First-principles data

- tetragonal TaWO₄ (I4̄m2): rev-vdW-DF2 formation enthalpy -2.37 eV atom⁻¹
- rutile-type FeF₂, (001)-plane biaxial strain: +2%: HSE06 magnetization M 0.00 μ_B/atom; vs measured: FeF2 (amorphous): saturation moment per atom 1.3 μB (film, approximate; saturated at high field, below 21 K, magnetization)
- GeBi2Te4 (I-4m2), at 2 GPa: PBEsol calculated band gap Eg 0.00 eV; vs measured: GeBi2Te4 (R-3m) at ambient pressure: band gap 0.23 eV
- tetragonal ScNbO₄ (P4̄m2), 12 GPa: PBEsol atomic volume 9.8 Å3/atom
- orthorhombic ordered HgTe₀.₅S₀.₅ (Fmmm): PET-MAD-S 1.6 (machine-learned potential) atomic volume 26.2 Å3/atom
- trigonal MnFePtCo₉ (P3m1): PBE atomic volume 11.6 Å3/atom
- rhombohedral HfSi₄C₄Sn (R3m): LDA calculated band gap Eg 0.00 eV
- tetragonal ordered Sn₀.₅Ge₀.₅ (I4̄m2), (110)-plane biaxial strain: -1%: LDA (VWN) N(E) within ~0.2 eV of EF 0.457 states/eV per atom, mean Fermi velocity ⟨vF⟩ 12.23 10⁵ m/s
- trigonal BiCuCoSn (P3m1): LDA N(E) within ~0.2 eV of EF 0.582 states/eV per atom, mean Fermi velocity ⟨vF⟩ 5.181 10⁵ m/s
- WGeSi (Cmcm), -1.6% uniaxial strain along [100]: LDA atomic volume 13.8 Å3/atom
- monoclinic ordered Cd₀.₅Zn₀.₅Ga₂O₄ (C2/m): r2SCAN+D3(BJ) (remark: doubtful: it includes the strain energy of another functional's geometry) formation enthalpy -1.84 eV atom⁻¹
- rhombohedral LiAsSe₂ (R3̄m): PET-OMat-S (machine-learned potential) incompressibility 43 GPa